GFN1-xTB (tight binding) run on In₃PAs₂ in P3m1, ε_[0001] = +1%, uniaxial finished: E_strained − E_unstrained = 0.554 meV atom⁻¹, uniaxial normal stress (compression negative) = 0.653 GPa
GFN1-xTB (tight binding) run on 10H-silicon carbide in P3m1, ε_[1-100] = +1.2%, uniaxial finished: E_strained − E_unstrained = 1.766 meV atom⁻¹, uniaxial normal stress (compression negative) = 4.176 GPa